DFT results

crystal & symmetry & system & theory & remark & result \\
\hline
rocksalt cadmium monoxide & - & As dopant on an O site ($\mathrm{As_{O}}$), 12.5% As-doped & PBEsol & - & density of states N(E) averaged over approximately E$_{F}$ ± 0.4 eV 0.277 states/eV per atom \\
rhombohedral CaPdCuZn(11$\bar{2}$0) surface & R3m & d$_{slab}$ = 8.5 Å & r2SCAN+D3(BJ) & - & electron work function 3.84 eV \\
orthorhombic ordered GaP$_{0.125}$As$_{0.875}$ & Fmm2 & neutral P antisite on the As site ($\mathrm{P_{As}}$) (site 1 of 3), periodic cell with 32 atoms & HSE06 & - & calculated maximum bandgap in the neighbourhood of the Fermi energy 1.554 eV; calculated HOMO-LUMO gap 1.554 eV \\
tetragonal Na$_{4}$InBr$_{5}$(100) surface & I4/m & d$_{slab}$ = 9.6 Å & r2SCAN+D4 & - & surface energy per unit area 0.19 J m⁻² \\
monoclinic Hf$_{3}$S$_{2}$SeTe$_{3}$ & Cm & neutral Te antisite on the S site ($\mathrm{Te_{S}}$) (site 2 of 2), 27-atom cell, μ$_{i}$ = μ$_{i}$(pure element) & LDA & doubtful: it includes the strain energy of another functional's geometry & formation enthalpy 1.17 eV \\
trigonal YScSb$_{2}$ & P$\bar{3}$m1 & - & MACE-MPA-0 (machine-learned potential) & - & atomic volume 28.6 Å³ per atom \\
LaH$_{2}$Cl & - & neutral vacant La site ($\mathrm{Va_{La}}$) in a sheet, periodic cell with 72 atoms & r²SCAN & doubtful: the cell's symmetry or starting geometry may have kept it from a lower structure & average displacement of first-nearest-neighbor atoms away from the defect site 0.741 Å; displacement d$_{max}$ of the most displaced host atom 1.550 Å \\
B2 ruthenium monoaluminide & Pm$\bar{3}$m & - & optB88-vdW & - & density of states N(E) averaged over approximately E$_{F}$ ± 0.4 eV 0.745 states/eV per atom \\